DFT results

compound & symmetry & case & functional & enthalpy relative to the P21/c phase [meV per atom] \\
\hline
tetragonal TiO2 (titanium dioxide) & No. 137 & under 10 GPa & PBE & 85.39 \\